Compound & Space group & System & Method & Remark & Result \\
\hline
Si2CN4 & Aea2 & Cd on Si's site & r2SCAN with HSE06 band edges + a polaron self-interaction correction & - & zero phonon line (electron capture at charge -1) 3.48 eV; relaxation energy (electron capture at charge -1) 0.66 eV; mean phonon energy (electron capture at charge -1) 88 meV; lower bound on the Huang Rhys factor (electron capture at charge -1) 7.6; classical barrier to nonradiative capture (electron capture at charge -1) 2.98 eV; emission width at 300 K (electron capture at charge -1) 0.59 eV \\
orthorhombic ordered Mg$_{0.5}$Zn$_{0.5}$O & Pmc2$_1$ & ruthenium in an interstitial position, an ordered alloy & DD-RSH-CAM & a lower state may be missing; this method missed its lab check on levels & zero phonon line (electron capture at charge +3) 3.34 eV; relaxation energy (electron capture at charge +3) 1.10 eV; emission peak if radiative (electron capture at charge +3) 2.24 eV; emission width at 300 K (electron capture at charge +3) 0.67 eV \\
GaAl3P4 & P-43m & Nb on Al's site, an ordered alloy & r2SCAN with HSE06 band edges & - & zero phonon line (electron capture at charge +1) 1.28 eV; relaxation energy (electron capture at charge +1) 0.14 eV; mean phonon energy (electron capture at charge +1) 43 meV; lower bound on the Huang Rhys factor (electron capture at charge +1) 3.2; classical barrier to nonradiative capture (electron capture at charge +1) 2.38 eV; emission width at 300 K (electron capture at charge +1) 0.22 eV \\
cubic SrTiO3 & Pm-3m & Ir on Sr's site & HSE & - & zero phonon line (electron capture at charge +2) 1.81 eV; relaxation energy (electron capture at charge +2) 0.82 eV; mean phonon energy (electron capture at charge +2) 82 meV; lower bound on the Huang Rhys factor (electron capture at charge +2) 10.0; classical barrier to nonradiative capture (electron capture at charge +2) 0.30 eV; emission peak if radiative (electron capture at charge +2) 0.99 eV \\